Calculated properties

formula  method  remark  W<sub>sep</sub> [J/m2]
TbZn(111)/Sb<sub>2</sub>Te<sub>3</sub>(0001)  r2SCAN+rVV10  this method failed a lab check: work of separation  2.63